DFT results

formula; symmetry; theory; volume [Å³/atom]
ordered ScAgAl0.75Ga0.25; Imm2; r2SCAN; 18.7
Zr4N2SbS; P-6m2; LDA; 15.4